rigid-ion Morse (force field) predicts that Sc<sub>2</sub>GeSiO<sub>7</sub> (space group C2/m, #12) (0% unlike-species pairs, C2/m ordering) has an energy relative to the ordered Cm structure of 6.987 meV atom⁻¹.
PET-OMat-S (machine-learned potential) predicts that SnGe<sub>2</sub>Te<sub>3</sub> (space group P1, #1) (50% unlike-species pairs, P1 ordering) has an energy relative to the ordered Cm structure of -1.619 meV atom⁻¹.